ωB97M-V/SMD//B3LYP-D4 with no outer waters gives the complexation reaction [Ti(OH)₄(H₂O)₂] + CH₄N₂O ⇌ [TiO(CH₄N₂O)(OH)₂(H₂O)₂] + H₂O in aqueous medium (ligand, in any protonation state: urea) (remark: not checked against measurements, and ωB97M-V/SMD's mean absolute error on binding constants is 8.1 log units) a log10 of the equilibrium constant at 25 °C of 1.0 and a standard Gibbs energy of reaction at 25 °C of -5.7 kJ/mol. r²SCAN on r²SCAN+rVV10 geometries predicts that a C atom (in C2H5; bonded to 2 H and C, and to 3 Mo of the surface) of reacted AlEt3 (split into C4H10Al (on Mo) and C2H5 (on Mo)) on adsorbate-free Mo(110) (at a coverage of 0.89/nm²) (remark: other products may be lower) has a Bader charge of C (ground state) of -0.50 e, a Bader charge of C (with the core hole, counting its charge) of -1.23 e and an adsorbate's gain of Bader electrons with the core hole (which overstates the charge transfer) of 0.72. DFT (r2SCAN) gives Si on Ga's site next to interstitial O in InGaZnO4 [P2/m] (Ga and Zn ordered in rows, charge +1, on the O site with 1 Ga at 1.94 Å and 3 In at 2.21 to 2.23 Å, atom: O with 1 O at 1.44 Å, 1 Si at 1.76 Å and 1 In at 2.26 Å, part of the defect) a Bader charge of O (ground state) of -0.83 e. DFT (LDA) predicts that SrTiO₃ (perovskite, 8 f.u. cell, 1 Cd in place of Sr) (fully relaxed, P-4m2, pseudocubic setting, a ≤ b ≤ c) (remark: not checked against measurements; functionals disagree on whether it's polar; omits the quantum motion that keeps real SrTiO3 non-polar; includes local shifts around the defects) has an ionic polarization from formal charges of 0.0 μC/cm². DFT (r2SCAN) predicts that an O atom (bonded to 1 In and 2 Ga; 2.79 Å from the defect) at an O vacancy holding two H (charge +2; as one H on metal and a hydroxyl; the missing O was bonded to 1 In and 2 Ga; nearest metals Ga at 1.8 Å, Ga at 1.9 Å, In at 2.4 Å, Ga at 3.4 Å and In at 3.8 Å) in amorphous indium-gallium oxide (1:1 In:Ga) (remark: such values missed their lab check; a learned potential made the glass) has a quadrupole coupling C_Q of ¹⁷O of 4.91 MHz and a field-gradient asymmetry η of 0.75. r²SCAN+rVV10 gives Lu,Ta-codoped polar orthorhombic HfO₂ (Pca2₁) with 6.25% Lu and 6.25% Ta on the cation sites (stress-free, one Hf₂₈Lu₂Ta₂O₆₄ SQS, most favourable unconstrained ferroelectric reversal path identified in a cell of 32 f.u.) (remark: not checked against measurements) a switching barrier of 59.4 meV per formula unit. rev-vdW-DF2 gives Rh(100) with one Rh atom 3.7 Å below the surface replaced by Ni a height of Ni above the clean surface's top atoms of -3.75 Å, a displacement of Ni from the lattice site of 0.01 Å, a distance from Ni to the nearest Rh of 2.67 Å, a Bader charge of Ni of 0.17 e and a largest displacement of a host atom of 0.04 Å. HSE06 on r²SCAN geometries predicts that an In atom (bonded to 6 O; 3.95 Å from the defect) at an O vacancy holding one H (charge -1; as H on metal; the missing O was bonded to 2 In and 1 Ga; nearest metals Ga at 1.5 Å, In at 1.7 Å, In at 2.3 Å, Ga at 3.8 Å and In at 3.9 Å) in amorphous In-Ga-Zn oxide (In:Ga:Zn = 2:1:1) (remark: such values missed their lab check, which had only other elements; a learned potential made the glass; metals trap two of the electrons, and in HSE06 such forms are almost never as stable as charge +1) has a quadrupole coupling C_Q of ¹¹⁵In of 113 MHz. DFT (r2SCAN) gives C_O-Mg_Hf in monoclinic hafnia (+2 charge state, on the oxygen site with 3 hafnium neighbors between 2.04 and 2.14 Å) a Bader charge of Hf (one atom 3.0 Å from the defect's centre) of 2.58 e, a Bader charge of O (one atom 3.1 Å from the defect's centre) of -1.31 e, a Bader charge of O (one atom 3.2 Å from the defect's centre) of -1.30 e, a Bader charge of Hf (one atom 3.3 Å from the defect's centre) of 2.61 e, a Bader charge of O (one atom 3.3 Å from the defect's centre) of -1.38 e and a Bader charge of Hf (one atom 3.4 Å from the defect's centre) of 2.67 e. ωB97M-V//r²SCAN+rVV10 gives Hf(OiPr)4 adsorbed on amorphous SiO2 with 4.1 Si-CH3 per nm² (coverage 0.34 × 10¹⁴ cm⁻², molecular state) (remark: not checked against measurements; one small patch, and a learned potential made the glass; counts from the monomer, though the vapour can be largely dimers; at best metastable, as a reacted form is lower in r2SCAN+rVV10) an adsorption energy (negative if bound) of -1.08 eV. hybrid DFT (HSE06) predicts that an O vacancy holding two H in amorphous In-Ga-Zn oxide (In:Ga:Zn = 2:1:2) (7 sampled sites that can trap electrons, Fermi level at the conduction band minimum) (remark: a learned potential made the glass; not checked against measurements) has a share of sites whose stable charge is +2 of 100 %. rev-vdW-DF2 predicts that Al(hfac)I2 adsorbed on Al-terminated θ-CuAl2(001) (hfac: hexafluoroacetylacetonate) (remark: an adsorbate has partly split; some starts fell apart, so it may be short-lived) has a shortest bond from adsorbate Al to surface Al of 2.70 Å, a shortest bond from adsorbate I to surface Al of 2.64 Å, a shortest bond from adsorbate O to surface Al of 1.89 Å, a shortest bond from adsorbate C to surface Al of 2.22 Å, a longest Al-I bond length within the adsorbate of 3.13 Å and a longest Al-O bond length within the adsorbate of 1.93 Å. CCSD(T)//PBE0-D3(BJ) predicts that the gas-phase reaction Al(C2H5)2(dmap) → Al(CH3N(CH2)CH2CH(CH3)O)(C2H5) + C2H6 (dmap: 1-dimethylamino-2-propoxide) (remark: not checked against measurements) has a reaction enthalpy at 298 K of 96.1 kJ/mol. ωB97M-V/SMD//B3LYP-D4 with no outer waters gives the aqueous [Ru(HO₂)₃(H₂O)₃] complex (octahedral, doublet, ligand bound by 3 O, protonated at O ×3; ligand, in any protonation state: peroxide) a lowest Wiberg bond order from Ru to the ligand's O of 0.55, a highest Wiberg bond order from Ru to the ligand's O of 0.67, a lowest Wiberg bond order from Ru to water of 0.23 and a highest Wiberg bond order from Ru to water of 0.31. rev-vdW-DF2 gives the band of the symmetric Ti-O stretch of O bonded to three Ti (the highest in wavenumber of 3 such; one mode per cell) on TiN(111), with a full layer of O in the places of the next N (0.9 nm² per periodic cell) (remark: such values missed their lab check in r2SCAN+rVV10; an idealized termination) a harmonic wavenumber of 597 cm-1. ωB97M-V//ωB97X-D3(BJ) predicts that bond cleavage in gaseous CoF₂⁻ yielding CoF⁻ and a neutral F atom (remark: not checked against measurements) has a dissociation energy at 0 K of 5.78 eV.